Computed values

Crystal, Symmetry, Case, Functional, Remark, Result
monoclinic Hf₃S₂Se₃Te, #8, "free-standing 2D crystal, 1L nanosheet", r2SCAN+D3(BJ), -, energy of cleavage 0.3 J/m^2
monoclinic Sb₂Ga₂STe₅, #8, -, r2SCAN+D3(BJ), -, heat of formation -0.2 eV atom⁻¹
MgCdZn6S8, P-42m, "In substituting for Zn (site 1 of 3), 1 in 12", MACE-MPA-0+D3(BJ) (machine-learned potential), -, substitutional energy 0.7 eV
In2SiS2Se, P-1, -, rVV10, -, orientationally averaged effective hole mass (harmonic average) 0.602 m₀; modulus of rigidity (Hill average) 8.16 GPa; polycrystalline Young's modulus (Hill) 21.53 GPa; VRH Poisson's ratio 0.320
TlAlPo2, I4/mcm, "(101) surface, 10.7 Å film", SCAN+rVV10, -, conduction band minimum below the vacuum level 3.8 eV
tetragonal SnInLa₁₄, #123, "neutral V(La) defect (site 5 of 5), 32-atom cell, chemical potentials of the pure elements", r2SCAN+SOC, doubtful: it includes the strain energy of another functional's geometry, formation energy 1.2 eV
(010)-oriented orthorhombic Al₃AgTi₂ surface, #65, 6.2 Å slab, EAM (force field), -, γ_surf 1.3 J/m^2
Ag2In2SO3, Pm, "neutral Ag vacancy (next to 2 O), 32-atom cell, from the pure elements", DFT-PBEsol, -, formation energy 0.6 eV
Ti5VC3N3, Pm, "P substituting for N (next to 5 Ti and 1 V), 1 in 6", DFT (r2SCAN), -, mean density of states in a window of roughly ±0.4 eV centred on E_F 0.359 states/eV per atom
Ru3RhAl4, P4/mmm, "(110) surface, 4.2 Å film", DFT-PBEsol, -, workfunction 4.8 eV
Li4RuH6, R-3c, "neutral Ru-on-Li antisite (8-fold site), 44-atom cell, from the pure elements", MACE-MPA-0 (machine-learned potential), -, formation energy 3.8 eV
(101)-oriented tetragonal Ni₄Cr surface, #87, 8.7 Å slab, optB88-vdW, -, workfunction 4.4 eV
NaH4O2I, P-1, "Se substituting for I, 1 in 6", DFT (r2SCAN), -, substitutional energy 2.3 eV
monoclinic MoW₄S₆Te₄, #8, "free-standing 2D crystal, 2L", HISS+SOC, -, theoretical electronic band gap 1.1 eV
tetragonal EuHBr, #129, "Se(Br) defect, 1 out of 8", DFT (r2SCAN), -, theoretical width of the largest electronic gap close to E_F 0.840 eV; theoretical occupied-unoccupied gap 0.022 eV
rhombohedral NiBa₃O₄, #167, "Se(O) defect (next to 6 Ba), 1 out of 16", PBE0, -, theoretical width of the largest electronic gap close to E_F 3.956 eV; theoretical occupied-unoccupied gap 3.956 eV; total spin magnetic moment of the cell 8 μB; maximum atom-resolved spin moment 1.560 μB